Compound, Symmetry, Method, Result
AcPd4Al, No. 65, r2SCAN meta-GGA, N(EF) with SOC 0.25 per eV per atom
Y6OsI10, No. 2, r²SCAN+rVV10, ΔHf -1.39 eV/atom
AlCrO4, Cmmm, r²SCAN+U, reflectance dip wavelength 530 nm; reflectance R(λ_dip) 10 %
Sc2PtAl3, No. 194, r2SCAN meta-GGA, bulk modulus B0 121 GPa
IrGa2Al, No. 63, r2SCAN meta-GGA, atomic volume 15.9 Å^3/atom
RbPO3, No. 63, r2SCAN meta-GGA, conduction-band effective mass 0.54 m_e
Na2LiI2Br, Cmc21, r²SCAN+rVV10, hole effective mass along the c axis 1.6 m_e; hole effective mass along b 1.6 m_e; hole effective mass along the a axis 2.5 m_e
Fe3(HPO4)4·4H2O, No. 14, HSE06 hybrid DFT, largest magnitude of the magnetisation integrated over one Fe-centred atomic sphere 4.07 μB
PdF2, No. 152, HSE06 hybrid DFT, theoretical lowest direct bandgap 3.00 eV; theoretical band-gap energy (incl. SOC) 2.80 eV
YZr3Ru4, No. 166, r2SCAN meta-GGA, "number of electrons in occupied 4d states per Y atom 2.2; yttrium 4d band centre (filled states only, Fermi level at zero) -2.42 eV; number of electrons in occupied 4d states per Zr atom 2.8; zirconium 4d band centre (filled states only, Fermi level at zero) -2.59 eV; number of electrons in occupied 4d states per Ru atom 7.4; ruthenium 4d band centre (filled states only, Fermi level at zero) -2.31 eV"
La2NiInO6, No. 14, HSE06 hybrid DFT, theoretical lowest direct bandgap 2.19 eV
Na2Ca2OsO6, No. 12, r2SCAN meta-GGA, electron effective mass for density of states calculations 20 m_e; conduction band effective density of states Nc at 300 K 2.2e+21 cm^-3; gap to the next-higher conduction band in the same spin channel 0.50 eV; hole mass 7.3 m_e; density of states effective mass of holes 7.8 m_e; effective density of states in the valence band at 300 K 5.4e+20 cm^-3
Hf2PdZnGe2, No. 26, r2SCAN meta-GGA, C_abs/V of a small sphere in water (400–700 nm) 13 μm²/μm³; C_abs/V of a small sphere in water (700–1350 nm) 5.0 μm²/μm³
HfPoSe4, No. 10, r²SCAN+rVV10, in-plane electron effective mass 0.30 m_e; electron effective mass for density of states calculations 0.92 m_e; conduction band effective density of states Nc at 300 K 2.2e+19 cm^-3; energy separation between the two lowest conduction bands 0.11 eV; hole mass 0.62 m_e; intralayer hole effective mass 0.94 m_e
Zr5Ru3, No. 123, r2SCAN meta-GGA, absorptive part ε2 of the interband dielectric function averaged from 800 to 2500 nm 39
GeF3, No. 132, r2SCAN meta-GGA, number of electrons in occupied 4s states per Ge atom 1.2; VBM-referenced center of mass of the occupied Ge 4s partial DOS -4.86 eV; number of electrons in occupied 4p states per Ge atom 0.7; VBM-referenced center of mass of the occupied Ge 4p partial DOS -4.85 eV; number of electrons in occupied 2p states per F atom 5.6; VBM-referenced center of mass of the occupied F 2p partial DOS -3.17 eV
Cs2CoTiS4, No. 70, HSE06 hybrid DFT, theoretical energy gap 3.23 eV
Cs2KSr2Cl7, No. 139, r²SCAN+rVV10, convex hull distance ΔE_hull 84 meV per atom; cohesion energy 3.85 eV/atom; density 2.75 g/cm3
Cu3Co3Te2O16, No. 1, r²SCAN+U, saturation magnetic polarisation Js 0.045 T
Cu2CoSn3S8, No. 166, r2SCAN meta-GGA, ΔHf -0.48 eV/atom
TiFeAl2, No. 216, HSE06 hybrid DFT, theoretical energy gap 0.00 eV
C16H18N4S2, No. 14, r²SCAN+rVV10, convex hull distance ΔE_hull 184 meV per atom; cohesion energy 4.81 eV/atom; density 1.40 g/cm3
BaAgInSn2, No. 107, r2SCAN meta-GGA, ΔHf -0.46 eV/atom
C15H14N2O6, No. 2, r²SCAN+rVV10, conduction-band effective mass 6.80 m_e
Sc6Sn2O, No. 164, r2SCAN meta-GGA, N(EF) with SOC 0.57 per eV per atom
RbKNbCl6, P-31c, HSE06 hybrid DFT, theoretical energy gap 1.65 eV
CuNiSbS4, No. 74, r2SCAN meta-GGA, ΔHf -0.35 eV/atom
KCoBr2F, No. 11, r²SCAN+U+rVV10, electron effective mass along b 10 m_e
HfPd14Al, No. 123, r2SCAN meta-GGA, real part of the relative permittivity at 633 nm -7.5; imaginary dielectric function ε2(633 nm) 21
IrBe2, No. 63, r2SCAN meta-GGA, average Ir Bader charge -3.19 e; average Be Bader charge 1.59 e
YSc2Au, No. 71, r2SCAN meta-GGA, stiffness matrix element C44 32.0 GPa; stiffness matrix element C55 45.2 GPa; stiffness matrix element C66 46.6 GPa
Ba2Ag3In4Ge, No. 115, r2SCAN meta-GGA, reflectivity for light of wavelength 450 nm 50 %; reflectivity for light of wavelength 550 nm 55 %; reflectivity for light of wavelength 633 nm 61 %; reflectivity for light of wavelength 650 nm 62 %